{"compound": "monoclinic copper cadmium indium selenide Cu2CdIn2Se5", "space_group": "Cm, no. 8", "method": "r2SCAN", "calculated band gap E_g [eV]": 0.00}